Calculated properties

| Compound | Space group | Theory | Remark | Top optical phonon [cm-1] |
|---|---|---|---|---|
| Dy1 H3 Ni1 O7 S1 | Pnma, orthorhombic | r²SCAN+U | without LO-TO splitting | 3641 |
| ordered Ba0.75Ca0.25Se | Cmmm, orthorhombic | r²SCAN+rVV10 | without LO-TO splitting | 174 |
| Ba1 Cu3 O4 | Cmmm, orthorhombic | DFT (r2SCAN) | without LO-TO splitting | 593 |
| Cu2 In1 Tm2 | P4/mbm, tetragonal | DFT (r2SCAN) | without LO-TO splitting | 190 |
| alpha-ThCl4 | - | r²SCAN+rVV10 | without LO-TO splitting | 299 |
| YAgNiF6 | P-31c | r²SCAN+U | has imaginary modes; without LO-TO splitting | 462 |
| Se2 Tl1 Y1 | R-3m, rhombohedral | r²SCAN+rVV10 | without LO-TO splitting | 201 |
| B7 Cl1 Ni3 O13 | F-43c, cubic | r²SCAN+U | has imaginary modes; without LO-TO splitting | 1268 |
| Pt1 Se4 Te1 | C2/m, monoclinic | r²SCAN+rVV10 | has imaginary modes; without LO-TO splitting | 223 |
| NiSeO4·H2O | C2/c | r²SCAN+U | without LO-TO splitting | 3237 |
| Fe2 In2 O7 | Fd-3m, cubic | r²SCAN+U | without LO-TO splitting | 657 |
| Ca2 La1 Nb1 O6 | Pc, monoclinic | DFT (r2SCAN) | without LO-TO splitting | 733 |
| Li1 Mg1 O4 P1 | Pnma, orthorhombic | DFT (r2SCAN) | without LO-TO splitting | 1151 |
| B2 NiGa | - | DFT (r2SCAN) | without LO-TO splitting | 214 |
| Ni2In-type Zr2Al | - | DFT (r2SCAN) | without LO-TO splitting | 302 |
| Ir1 O4 Ru1 | Cmmm, orthorhombic | DFT (r2SCAN) | without LO-TO splitting | 714 |